Calculations on Na on C's site in C in Fd-3m (charge +1, 2 unpaired electrons, no free-carrier scattering, 1e20 defects/cm³) with PBEsol (partly with r2SCAN force constants) + T-matrix and Boltzmann transport (remark: the same calculation in r2SCAN missed its lab check on dopants that give free carriers; leaves out scattering by the defect's spin or reorientation; rough, as its spin state depends on the k-points; sensitive to a small gap between the defect's levels) yield a loss of lattice thermal conductivity (LTC) at 300 K of 76 % and an increase in thermal resistivity at 300 K of 1.4 m K/kW.
Calculations on Ruddlesden-Popper-type Sr2ZrO4 (P42/ncm film, (001) orientation, biaxial strain of +2%, a ≤ b along the ideal Ruddlesden-Popper axes) with PBEsol on r2SCAN+rVV10 geometries (remark: this method missed its lab check) yield an electronic contribution to the permittivity along a of 4.20, an optical dielectric constant along the b axis of 4.20 and a high-frequency relative permittivity parallel to the c axis of 4.14.